{"compound": "Mn3Pd", "space_group": "Pm-3m", "method": "optB86b-vdW", "enthalpy of formation [eV per atom]": 0.1}
{"compound": "tetragonal Ge4 Ni2 Ti1 Zr1", "space_group": "P4mm", "system": "at 15 GPa", "method": "DFT-HSE06", "average volume per atom [Å³/atom]": 14}
{"compound": "rhombohedral Al3 Pd1 Ti2", "space_group": "R-3m", "method": "DFT-PBEsol", "enthalpy of formation [eV per atom]": -0.6}
{"compound": "Ti2TaAl9", "space_group": "Fmmm", "method": "DFT-PBEsol", "density of states N(E) averaged over approximately E_F ± 0.4 eV [states/eV per atom]": 0.351, "G_Hill [GPa]": 100.3, "modulus of elasticity (Hill average) [GPa]": 235.6, "Poisson's ratio (Hill)": 0.175, "longitudinal sound speed in the polycrystalline material [km s⁻¹]": 7.426, "transverse acoustic velocity v_T in polycrystalline form [km s⁻¹]": 4.660}
{"compound": "tetragonal Ag4 I5 Na1", "space_group": "I4/mmm", "method": "DFT-r2SCAN", "remark": "without LO-TO splitting", "highest-frequency Γ mode without LO–TO splitting [1/cm]": 161}
{"compound": "cubic Ba1 Ca1 Nb1 O6 Sc1", "space_group": "F-43m", "method": "AK13", "remark": "doubtful", "harmonic mean of the directional hole effective masses [m_0]": 1.605}
{"compound": "TiSi2C3", "space_group": "P3m1", "method": "MACE-MPA-0 (machine-learned potential)", "enthalpy of formation [eV per atom]": -0.1}
{"compound": "Sc6AlN7", "space_group": "Immm", "method": "HISS", "average volume per atom [Å³/atom]": 11}
{"compound": "hexagonal C1 Cu1 N1 O1", "space_group": "P6_3mc", "method": "DFT-r2SCAN", "ρ [g/cm³]": 3.590, "avg. NN distance r_NN [Å]": 1.346, "unit cell dimension a [Å]": 3.209, "unit-cell edge length c [Å]": 10.95, "mean first-shell distance at the O site [Å]": 1.248}
{"compound": "trigonal Ir3 Mg2 Sb1", "space_group": "P-3m1", "method": "PET-MAD-S 1.6 (machine-learned potential)", "elastic constant C44 [GPa]": 73.82, "Poisson's ratio (Hill)": 0.271, "longitudinal sound speed in the polycrystalline material [km s⁻¹]": 4.457, "transverse acoustic velocity v_T in polycrystalline form [km s⁻¹]": 2.497, "θ_D from the mean sound velocity [K]": 333.0}
{"compound": "Al3P2Sb", "space_group": "I-4m2", "system": "+1% biaxial strain in the (001) plane", "method": "PBEsol on HSE06 bands+SOC", "spherically averaged electron mobility μ_n (300 K) [cm²/Vs]": 464.7, "μ_n (∥ strain plane, avg., 300 K) [cm²/Vs]": 624.1, "out-of-plane component of the electron mobility μ_n under in-plane strain (300 K) [cm²/Vs]": 145.8, "isotropically averaged hole mobility (T = 300 K) [cm²/Vs]": 503.4, "mean μ_p within the strained plane at T = 300 K [cm²/Vs]": 621.5, "μ_h (300 K, perpendicular to the strained plane) [cm²/Vs]": 267.1}
{"compound": "tetragonal Ga1 N8 Sc7", "space_group": "I4/mmm", "method": "DFT-r2SCAN", "computed band gap [eV]": 0.5}
{"compound": "trigonal Ba2 Br1 H3", "space_group": "P-3m1", "system": "+3% shear strain between [11-20] and [1-100]", "method": "evGW@r2SCAN", "computed smallest direct gap [eV]": 4.859}
{"compound": "Sc3AlN4", "space_group": "I4/mmm", "system": "+1% biaxial strain in the (001) plane, other dimensions held", "method": "DFT-r2SCAN", "E_strained − E_unstrained [meV per atom]": 3.052, "mean in-plane stress σ_∥ (positive = tensile) [GPa]": 4.836}
{"compound": "cubic Al1 Ca3 O1", "space_group": "Pm-3m", "system": "+0.5% uniaxial strain along [110]", "method": "DFT-PBEsol", "lowest zone-center optical phonon frequency (negative if imaginary) [1/cm]": 146.9}
{"compound": "triclinic Br3 Cl1 S4 Ti2", "space_group": "P1", "method": "rev-vdW-DF2", "harmonic mean of the directional hole effective masses [m_0]": 1.643}